Computed values

spinel Y2ZnSe4, point defect Al_Zn, in the growth that favours it most | r2SCAN+rVV10 with HSE06 band edges (remark: Its formation energy is below zero at every Fermi level, so either the crystal takes up this defect in bulk, or a competing phase that would limit it isn't listed) | formation energy with Fermi level at valence band top (charge +1): -1.45 eV | formation energy with Fermi level at valence band top (charge 0): -0.41 eV
Ba2PtZrO6 (space group Fm-3m), F on O's site, in the growth that favours it most | r2SCAN with HSE06 band edges | formation energy with Fermi level at valence band top (charge +1): -0.20 eV | formation energy with Fermi level at valence band top (charge 0): 1.92 eV | formation energy with Fermi level at valence band top (charge -1): 4.99 eV
Hg2ZnTe3 (space group Cc), point defect Al_Zn, in the growth that favours it most | r2SCAN+rVV10 with HSE06 band edges (remark: further charges may be stable) | formation energy with Fermi level at valence band top (charge +1): -0.41 eV | formation energy with Fermi level at valence band top (charge 0): 0.25 eV
ordered W0.5Mo0.5SeS (space group P-6m2), point defect Re_Mo, in the growth that favours it most | r2SCAN+rVV10 with HSE06 band edges | formation energy with Fermi level at valence band top (charge +1): -0.26 eV | formation energy with Fermi level at valence band top (charge 0): 0.95 eV
Ba2Ca(BO3)2 (space group C2/m), point defect Be_B, in the growth that favours it most | r2SCAN with HSE06 band edges (remark: further charges may be stable) | formation energy with Fermi level at valence band top (charge +1): 1.08 eV | formation energy with Fermi level at valence band top (charge 0): 0.93 eV | formation energy with Fermi level at valence band top (charge -1): 2.50 eV
ordered ZnSe0.25S0.75 (space group P-43m), point defect V_Zn, in the growth that favours it most | r2SCAN with HSE06 band edges (remark: further charges may be stable) | formation energy with Fermi level at valence band top (charge +4): 2.67 eV | formation energy with Fermi level at valence band top (charge +3): 1.97 eV | formation energy with Fermi level at valence band top (charge +2): 1.74 eV | formation energy with Fermi level at valence band top (charge +1): 2.53 eV | formation energy with Fermi level at valence band top (charge 0): 2.69 eV | formation energy with Fermi level at valence band top (charge -1): 3.10 eV
molybdenum trioxide (space group Pna21), point defect N_O, site 4a at 0.25 0.27 0.04, in the growth that favours it most | r2SCAN with HSE06 band edges | formation energy with Fermi level at valence band top (charge +3): -1.21 eV | formation energy with Fermi level at valence band top (charge +2): 0.40 eV | formation energy with Fermi level at valence band top (charge 0): 4.49 eV | formation energy with Fermi level at valence band top (charge -1): 5.96 eV
lanthanum fluoride selenide (space group P63/mmc), point defect V_La, in the growth that favours it most | r2SCAN with HSE06 band edges | formation energy with Fermi level at valence band top (charge +3): 3.39 eV | formation energy with Fermi level at valence band top (charge +2): 2.74 eV | formation energy with Fermi level at valence band top (charge +1): 2.84 eV | formation energy with Fermi level at valence band top (charge 0): 4.46 eV | formation energy with Fermi level at valence band top (charge -1): 5.31 eV | formation energy with Fermi level at valence band top (charge -3): 6.75 eV